First-principles data

| compound | space group | functional | formation energy from the elements [eV atom⁻¹] |
|---|---|---|---|
| LiAgCu2I4 | P-42m | r2SCAN+rVV10 | -0.46 |